Computed values

Q: What does r2SCAN give for Pb2TiTaO6 (P4/mmm)?
A: The calculated electronic band gap is 0.00 eV.

Q: What does PBE0 give for wurtzite CdS (P63mc)?
A: The calculated electronic band gap is 2.84 eV.
Experimentally, it has a band gap of 2.4 eV (greenockite).

Q: What does GW (G0W0 from HSE06) give for Cs2La2TeSe3 (P3m1) (+3% biaxial strain in the (11-20) plane)?
A: The calculated electronic band gap is 2.77 eV.

Q: What does PBEsol+SOC give for CaMgCo2Si2 (P-3m1)?
A: The calculated electronic band gap is 0.00 eV.

Task: estimate the evGW0@r2SCAN result for In2Ga5P6Sb (R3m) ((0001)-plane biaxial strain: +2.25%).
Answer: calculated electronic band gap 0.87 eV

Q: What does HSE06+D3(BJ) give for Hf2Zr2NbS10 (P3m1) ((0001)-plane biaxial strain: +1%)?
A: The calculated electronic band gap is 0.00 eV.

Q: What does TM give for Nb3ZnIn2 (P4/mmm) (pressurized to 12 GPa)?
A: The calculated electronic band gap is 0.00 eV.

Task: estimate the PBEsol+DMFT result for MnAgIn2Te4 (I-42m) (+3% biaxial strain parallel to (001), zero out-of-plane strain).
Answer: calculated electronic band gap 0.00 eV